DFT results

crystal, symmetry, system, method, remark, IP [eV]
cubic Cs₂AgRhF₆(110), Fm-3m, 9.3 Å film, HSE, -, 6.45
trigonal InAlAs₂(11-20), P3m1, 4.1 Å film, r²SCAN, -, 5.75
orthorhombic Mg₂CdSe₂Te(100), Cmc2₁, 19.6 Å film, HSEsol, -, 6.43
Pb2STe, C2/m, "(001) surface, 21.5 Å film", HLE16, -, 4.98
RhTeBr, -, nanosheet, HSE, -, 6.26
cubic BaCuAs(001), P2₁3, 9.9 Å film, AM05, -, 2.55
TaWReS6, Cm, "sheet, 1 layer", vdW-DF2, -, 6.00
tetragonal SrH₄N₂(001), I4₁/amd, 13.6 Å film, PBEsol+D3(BJ), -, 3.96
trigonal Ca₂MnI₆, P-31m, "nanosheet, 1 layer", BLYP+SOC, -, 5.64
LiVSi2O6, C2/c, "(001) surface, 7.4 Å film", HSE, -, 6.39
WMo₂Se₄Te₂, -, "point defect Bi_{Se} (site 2 of 4) in a sheet, 1 in 12", r²SCAN, doubtful, 5.50
monoclinic Li₅CuO₄(100), C2/m, 8.9 Å film, TM, -, 5.51
trigonal Mg₂HgZnS₄(11-20), P3m1, 9.9 Å film, HSE, -, 6.43
Ga4BAs4Sb, R3m, "(11-20) surface, 5.9 Å film", BEEF-vdW, -, 4.92
orthorhombic BaZn₂Sb₂(010), Pnma, 9.0 Å film, EV93, -, 3.36
orthorhombic Ca₂SnSe₄(010), Pbam, 11.7 Å film, r²SCAN+SOC, -, 5.33